First-principles data

According to r2SCAN+rVV10, Mg₂NF(101) (I4₁/amd) on K₂Te(110) (Fm3̄m), coincidence cell 2 has an ideal work of separation of 0.523 J m⁻², a shortest interatomic distance across the interface of 2.63 angstrom and a dipole potential step across the interface of -0.183 eV. According to r2SCAN+rVV10, P42/mnm MoO2(101) on P63/mmc Ru(0001), fit 3 has an ideal work of separation of 3.66 J m⁻² and a shortest interatomic distance across the interface of 2.03 angstrom. At the r2SCAN+rVV10 with HSE06 band edges level, Cu(001) on rhombohedral trifluoride-type AlF₃(112̄0) shows a Schottky barrier Φ_n of 1.57 eV. According to r2SCAN+rVV10 with HSE06 band edges, a Ta₂C(0001) (P3̄m1) contact on La₂SiO₅(010) (P2₁/c) (remark: this method failed a lab check: a barrier's change between two metals on one substrate) has a Schottky barrier Φ_n of 2.03 eV and a Schottky barrier Φ_p of 4.22 eV.